First-principles data

At the self-consistent phonons (a learned potential corrected by r²SCAN, on DFT's structure as the potential relaxed it when warm) level, brownmillerite AlMnCa2O5 (temperature: 1000) shows a lowest static phonon frequency in the supercell at 1000 K (SCPH, r2SCAN-corrected potential) of 72 cm^-1, a static ω of the softest cell-doubling phonon (T = 1000 K, SCPH, r²SCAN-corrected ML potential) of 72 cm^-1, a lowest static optical phonon frequency at Γ (SCPH, r²SCAN-corrected potential, 1000 K) of 101 cm^-1, a σ^A (1000 K, SCPH, r²SCAN-corrected MLIP, incl. zero-point motion) of 0.39, a SCPH atomic volume at 1000 K using an r2SCAN-corrected potential of 12.35 Å3/atom and a vibrational contribution to the free energy at 1000 K by SCPH with an interatomic potential corrected to the r2SCAN level of -204.1 meV/atom.